Calculated properties

LAK on r2SCAN geometries run on P6_3mc AlN with a substitutional Ge_Al concentration of 6.7×10²⁰ cm⁻³ (1.39% of Al sites), neutral dopants in a periodic supercell, undoped r2SCAN lattice parameters, without SOC (remark: not checked against measurements) finished: calculated ⟨E⟩ − Ev of the majority-spin impurity band in the bandgap = 4.01 eV, calculated bottom of the majority-spin impurity band in the band gap, measured from the valence band maximum = 3.93 eV, calculated highest energy of the dopant-induced gap band in the majority spin channel with respect to the VBM = 4.04 eV, majority-spin in-gap impurity band (IB) filling factor = 100 %, dopant (Ge) contribution to the spin-majority defect band in the gap = 35 %, weight on the first coordination shell of Ge of the majority-spin impurity band (IB) within the bandgap = 51 %
LAK on r2SCAN+rVV10 geometries run on 2H-WSe₂ (P63/mmc) with 12.5% of the W atoms replaced by Re (2.0×10²¹ cm⁻³), bulk layered material, dopants in the neutral charge state, periodically repeated, pristine-host r2SCAN+rVV10 cell, C2v (mm2) point symmetry at the dopant site, without SOC (remark: not checked against measurements; another form is close in energy, and other methods may prefer it; its carriers are neither clearly free nor bound) finished: calculated ⟨E⟩ − Ev of the majority-spin impurity band in the bandgap = 0.71 eV, calculated bottom of the majority-spin impurity band in the band gap, measured from the valence band maximum = 0.35 eV, calculated highest energy of the dopant-induced gap band in the majority spin channel with respect to the VBM = 1.03 eV, majority-spin in-gap impurity band (IB) filling factor = 95 %, dopant (Re) contribution to the spin-majority defect band in the gap = 31 %, weight on the first coordination shell of Re of the majority-spin impurity band (IB) within the bandgap = 18 %
LAK on r2SCAN geometries run on Ge-substituted AlP (F-43m, 3.12% Ge occupancy on the P site, 7.6×10²⁰ cm⁻³), regular array of uncharged dopant atoms, r2SCAN-optimized cell of the undoped host, site point group -43m, spin-orbit effects omitted (remark: not checked against measurements; another form is close in energy, and other methods may prefer it; its carriers are neither clearly free nor bound; the valence band edge is ill-defined) finished: calculated ⟨E⟩ − Ev of the majority-spin impurity band in the bandgap = 0.13 eV, calculated bottom of the majority-spin impurity band in the band gap, measured from the valence band maximum = 0.00 eV, calculated highest energy of the dopant-induced gap band in the majority spin channel with respect to the VBM = 0.26 eV, majority-spin in-gap impurity band (IB) filling factor = 100 %, dopant (Ge) contribution to the spin-majority defect band in the gap = 26 %, weight on the first coordination shell of Ge of the majority-spin impurity band (IB) within the bandgap = 13 %